Calculated properties

| crystal | case | method | remark | result |
|---|---|---|---|---|
| hydrogenated amorphous silicon carbonitride (SiCN:H) with 21% H (modelled as Si46N32C26H28) | reaction Si-H + HCl → Si-Cl + H2 of one molecule with one Si-H bond, at one 1.5 Å bond picked as typical, with the attacked Si bonded to H at 1.50, C at 1.82, C at 1.84 and C at 1.88 Å, and the leaving H to 1 Si, with the molecule beside it, before it reacts | r²SCAN+rVV10 | the glass is a bond-switching model; other bonds change too | Si(attacked)–H(leaving) distance 1.49 Å; interatomic distance from the attacked Si center to the Cl of the reacting molecule 3.58 Å; interatomic distance between the reacting molecule's Cl and the migrating H 1.29 Å; d(H_leaving–H_transferred) 2.04 Å |
| Si52N56H16 supercell representing Si-rich amorphous SiN:H with 13 at% H | reaction Si-H + HCl → Si-Cl + H2 of one molecule with one Si-H bond, at one 1.48 Å bond picked as typical, with the attacked Si bonded to 1 H and 3 N, and the leaving H to 1 Si, with the molecule beside it, before it reacts | r²SCAN+rVV10 | the glass is a bond-switching model | Si(attacked)–H(leaving) distance 1.47 Å; interatomic distance from the attacked Si center to the Cl of the reacting molecule 3.81 Å; interatomic distance between the reacting molecule's Cl and the migrating H 1.33 Å; d(H_leaving–H_transferred) 2.84 Å |
| hydrogenated amorphous silicon carbide (SiC:H) with 42% H (modelled as Si40C44H60) | reaction Si-H + H2S → Si-SH + H2 of one molecule with one Si-H bond, at one 1.49 Å bond picked as typical, with the attacked Si bonded to 2 H and 2 C, and the leaving H to 1 Si, with the molecule beside it, before it reacts | r²SCAN+rVV10 | the glass is a bond-switching model | Si(attacked)–H(leaving) distance 1.49 Å; interatomic distance from the attacked Si center to the S of the reacting molecule 3.62 Å; interatomic distance between the reacting molecule's S and the migrating H 1.34 Å; d(H_leaving–H_transferred) 3.92 Å |